{"formula": "YMg₂O₆P", "sg": "C2/c, no. 15", "xc": "r2SCAN+rVV10", "net moment [μB per atom]": 0.00}
{"formula": "AlBeBO₄", "sg": "Pnma, no. 62", "xc": "r²SCAN", "energy of formation [eV per atom]": -2.70}
{"formula": "CrMoTaC", "sg": "P4/nmm, no. 129", "xc": "r²SCAN", "density [g/cm³]": 10.80, "energy above competing phases [meV/atom]": 337, "cohesive energy [eV/atom]": 6.19, "states at Fermi level [per eV per atom]": 0.46}
{"formula": "CdHoLiP₂", "sg": "P3̄m1, no. 164", "xc": "r²SCAN", "remark": "4f levels left out", "computed band gap [eV]": 0.85}